Computed values

At the r²SCAN+rVV10 level, Si(111), with one F on each top Si atom (1.15 nm² cell) shows a vacuum-referenced VBM of the slab's upper half of -6.68 eV and a LUMO level of the upper half of the slab relative to vacuum of -5.53 eV. At the r2SCAN level, an O atom (bonded to 3 In and 1 Ga; 2.90 Å from the defect) at an O vacancy holding one H (charge +1; as H on metal; the missing O was bonded to 3 In; nearest metals In at 2.0 Å, In at 2.1 Å, In at 2.3 Å, Zn at 2.8 Å and Ga at 3.3 Å) in amorphous indium gallium zinc oxide with an atomic ratio of In:Ga:Zn = 3:1:1 (remark: not checked against measurements; a learned potential made the glass; includes a lasting rearrangement of the glass; without the cell's charged background, about 0.2 eV higher per unit of positive charge; with the core hole its sign may differ) shows an initial-state O 1s core-level binding energy shift relative to the O average in the defect-free film of 0.48 eV and an O 1s binding energy shift in the initial-state approximation, relative to the same atom without the defect of 0.12 eV. According to DD-PBE0 on HSE06 geometries, lanthanum-site germanium (Ge_La) in hexagonal La2O3 (charge 0, spin 1/2, about C3v symmetry, nucleus: La with 7 O at 2.35 to 2.67 Å, 3.48 Å from the atom with the most spin, mean of 3 alike) (remark: this charge is never the stable one; the isotropic part lacks core polarization) has a ¹³⁹La Fermi contact hyperfine coupling of 16.1 MHz and a lanthanum-139 axial hyperfine parameter b (with A∥ = a + 2b) of 0.69 MHz. According to r2SCAN, an O atom (bonded to 1 In and 2 Ga; 3.89 Å from the defect) at interstitial H (charge +1; as a hydroxyl; nearest metals Zn at 2.5 Å, Zn at 2.5 Å, Ga at 2.5 Å, In at 2.7 Å and In at 3.2 Å) in amorphous indium gallium zinc oxide with an atomic ratio of In:Ga:Zn = 2:1:2 (remark: not checked against measurements; a learned potential made the glass; without the cell's charged background, about 0.2 eV higher per unit of positive charge; with the core hole its sign may differ) has an initial-state O 1s core-level binding energy shift relative to the O average in the defect-free film of 0.48 eV and an O 1s binding energy shift in the initial-state approximation, relative to the same atom without the defect of 0.07 eV. According to optB88-vdW//rev-vdW-DF2, the reaction SiH2I2* → SiH2I* + I* on Ni/Si-terminated NiSi(111) precovered with 5.2 I per nm² (simulation cell of 1.16 nm² in the surface plane) (remark: the same calculation in rev-vdW-DF2 missed its lab check on clean surfaces' barriers; it may split as it lands; the surface itself rearranges) has a forward barrier Ea,fwd, referenced to the adsorbed reactant of 1.66 eV. At the PBEsol on r²SCAN geometries level, titanium diffusion via vacancies in Hf (#194) (replacing hafnium, with a hafnium-site vacancy as its partner) (remark: not checked against measurements) shows an Em (3D) of 0.99 eV, a highest saddle-point energy for solute jumps, relative to the most stable solute–vacancy pair of 1.00 eV and a solute–vacancy binding enthalpy at 0 K (positive when the pair is bound) of 0.01 eV. At the r2SCAN level, an O atom (bonded to 2 Ga and 1 Zn; to 3 Ga and 1 Zn without the defect; 3.21 Å from the defect) at interstitial H (charge -1; as H on metal; nearest metals Zn at 1.7 Å, Ga at 1.7 Å, Ga at 2.6 Å, Ga at 2.6 Å and Ga at 3.3 Å) in a-GaZnO (Ga:Zn = 5:1) (remark: such values missed their lab check; a learned potential made the glass; usually not the lowest form at this charge) shows a ¹⁷O quadrupole coupling constant (C_Q) of -2.79 MHz and an asymmetry parameter η of the electric field gradient tensor of 0.73. At the HSE06 level, boron-site silicon (Si_B) in c-BN (overall spin moment 1 μB when the defect charge is 0, 0 μB when it is -1) (remark: one charge is never the lowest (negative U)) shows a (0/−) acceptor level above the valence band of 5.71 eV and a (0/−) acceptor level below the conduction band of 0.08 eV. At the LDA level, Ge-doped t-Hf0.75Zr0.25O2 (P42/nmc, 6.25% Ge on cation sites) (zero stress, one Hf23Zr7Ge2O64 special quasirandom structure (SQS)) (remark: the same calculation in r2SCAN+rVV10 missed its lab check) shows an energy relative to the polar orthorhombic Pca2_1 phase of 4.6 meV per formula unit. According to HISS, an O vacancy near the interface of amorphous SiO2 on amorphous InGaZnO4 (5.6 Å into the amorphous SiO2 from interface 2) (remark: one site in one model; a metastable level in HSE06; the same calculation in HSE06 missed its lab check) has an Et − Ev (+1/0), a-InGaZnO4 of 1.18 eV. According to harmonic transition-state theory on rev-vdW-DF2, BH3* → BH2* + H* on Rh(111) with 2.5 nm⁻² of preadsorbed N,N'-dimethylacetamidinate (1.57 nm² cell, Me-amd: N,N'-dimethylacetamidinate) (remark: this method missed its lab check on clean surfaces' barriers) has a base-10 logarithm of the forward reaction rate constant in s⁻¹ at 200 °C of 12.6, a base-10 logarithm of the forward reaction rate constant in s⁻¹ at 300 °C of 12.8, a base-10 logarithm of the forward reaction rate constant in s⁻¹ at 400 °C of 12.9 and a base-10 logarithm of the per-site reverse rate constant in s⁻¹ at 300 °C and unit coverages of 10.8. According to PBEsol, polar orthorhombic (Pca21) ZrO2 with La on 3.12% of the cation sites and H on 1.56% of the anion sites (zero stress, one Zr31LaO63H special quasirandom structure (SQS)) has a mean static dielectric constant at fixed strain of 26.5, an ε11^S (static, a = long axis) of 22.7, an ε22(0), electronic plus ionic, at fixed strain of 28.9 and a static relative permittivity εr along the polar c-axis at constant strain of 27.9.